DFT results

Task: estimate the HSE06 hybrid DFT result for BaCuScTe3 (space group Cmcm).
Answer: calculated least direct gap 1.28 eV, density 5.90 g/cm³ and energy above competing phases -26 meV/atom

Q: What does r2SCAN meta-GGA give for LaIrSe (space group #129)?
A: The calculated band gap is 0.00 eV.

Q: What does r²SCAN, Reuss's bound at 300 K give for cubic LiZnSb?
A: The Reuss bulk modulus at 300 K by r2SCAN is 44 GPa.

Task: estimate the r²SCAN+rVV10 result for NaLiY2F8 (space group Cmcm).
Answer: net moment 0.00 μB per atom

Q: What does DFT (PBE) give for YCBr (space group #12) (wavelength: 633, thickness: 10)?
A: The yellowness b* is 5, the chroma C* is 16, the share of sunlight that a flat surface absorbs is 57 %, the transmittance of daylight through a film 10 nm thick is 90 %, the width of the hyperbolic range of photon energy is 1.87 eV and the contrast of the reflectance between polarisations at 633 nm is 74 points.

Q: What does r²SCAN+rVV10 give for Sn5S2Br6 (space group C2/m)?
A: The volume is 29.6 Å³ per atom.

Q: What does r²SCAN+D4 give for WMo2Se4S2 (space group #187)?
A: The net moment is 0.00 μB per atom.

Q: What does DFT (PBEsol) give for Zr3V2Si3 (space group #193)?
A: The density is 5.94 g/cm³ and the states at Fermi level is 0.66 per eV per atom.

Task: estimate the DFT (PBE) result for ZrFeSi (space group #62).
Answer: density 6.51 g/cm³, energy above competing phases -35 meV/atom, cohesive energy 5.99 eV/atom and states at Fermi level 0.44 per eV per atom

Q: What does r2SCAN meta-GGA give for CuZrN2 (space group #194)?
A: The density is 5.49 g/cm³ and the states at Fermi level is 0.462 per eV per atom.

Task: estimate the r²SCAN+rVV10 result for Sr3GeS4 (space group #8).
Answer: net moment 0.00 μB per atom

Q: What does r2SCAN meta-GGA give for MgIn2GeO6 (space group #146)?
A: The volume is 11.1 Å³ per atom.

Q: What does r2SCAN meta-GGA give for AgP2 (space group P21/c)?
A: The mean mass of the heavier carrier is 0.46 mₑ.

Task: estimate the r²SCAN with spin-orbit coupling result for BaTl2Sb2 (space group #187).
Answer: inversion energy by r2SCAN (negative if inverted) -1.02 eV

Q: What does r2SCAN meta-GGA give for BaPdP2 (space group #63)?
A: The net moment is 0.00 μB per atom.

Q: What does DD-RSH-CAM with spin-orbit coupling give for Mg3InSb3 (space group #20)?
A: The calculated band gap is 0.81 eV.